{"compound": "Hf₀.₅Zr₀.₅O₂, tetragonal, S.G. P42/nmc, cation sites 6.25% Al and 3.12% W", "system": "stress-free, one quasi-random Zr15Hf14Al2WO64 cell", "method": "r2SCAN+rVV10", "remark": "the tetragonal cell is distorted, and is tetragonal only on average", "effective coordination number around Al": 4.0, "mean bond length around Al [Å]": 1.807, "effective coordination number around Hf": 6.4, "mean bond length around Hf [Å]": 2.124, "effective coordination number around Zr": 6.4, "mean bond length around Zr [Å]": 2.133}
{"compound": "silicon–carbon bond rupture by F⁻ together with NH₄⁺ in water for the Si(OH)₃–CH₃ cluster representing a low-k organosilicate", "system": "3 further explicit waters, etchant at 1 mol/L, its parts already together, associative path", "method": "PBE0-D3(BJ)/SMD//B3LYP-D4", "remark": "this method missed its lab check", "ΔGRC relative to isolated reactants (T = 25 °C) [kJ mol⁻¹]": 7.1, "Gibbs free energy of the first transition state (Si-F bond formation) relative to the separated reactants at 25 °C [kJ mol⁻¹]": 56.7, "G(adduct intermediate) − G(separated reactants) at 25 °C [kJ mol⁻¹]": 44.3, "ΔG‡(TS2) with respect to the separated reactants for Si–C scission with H transfer at 25 °C [kJ mol⁻¹]": 161.6, "free energy of the product complex with respect to the isolated reactants at 25 °C [kJ mol⁻¹]": -64.2}